Formula & Space group & Theory & G [GPa] & Elastic modulus [GPa] \\
\hline
Ba2SnSe3F2 & Pnma & r²SCAN+rVV10 & 23 & 59 \\